Calculated properties

Crystal, Symmetry, System, Functional, Remark, Result
diamond-cubic Ge, Fd-3m, "N on Ge's site, net spin 1 μB at charge 0 and 0 μB at charge -1, in a metastable form at charge 0", r²SCAN, from an extrapolated curve; such values missed their lab check, "reorganization energy in charge state 0, from the optimized geometry of charge state -1 0.29 eV; HR factor, q = 0, starting at the q = -1 geometry 20"
m-hafnium oxide, -, "substitutional sulfur impurity at the oxygen site, on the O site with 3 Hf neighbours at a mean 2.08 Å, net spin 0 μB at charge 0 and 1 μB at charge -1", HSE, from an extrapolated curve; such values missed their lab check, "reorganization energy in charge state -1, from the optimized geometry of charge state 0 0.66 eV; HR factor, q = -1, starting at the q = 0 geometry 18"
rutile (titanium dioxide), -, "substitutional silver impurity at the titanium site, net spin 0 μB at charge +1 and 1 μB at charge 0", r²SCAN, the same atoms are lower as another defect; depends on the cell's size; such values missed their lab check, "reorganization energy in charge state +1, from the optimized geometry of charge state 0 0.60 eV; HR factor, q = +1, starting at the q = 0 geometry 9.4; 1D effective phonon energy ħΩ, charge +1, +1/0 CCD 52 meV; reorganization energy in charge state 0, from the optimized geometry of charge state +1 0.72 eV; HR factor, q = 0, starting at the q = +1 geometry 11; 1D effective phonon energy ħΩ, charge 0, +1/0 CCD 55 meV"
α-alumina, #167, "cobalt interstitial defect, net spin 0 μB at charge -1 and 1 μB at charge -2", DD-r²SCAN, a lower electronic state was found; such values missed their lab check, "reorganization energy in charge state -1, from the optimized geometry of charge state -2 3.34 eV"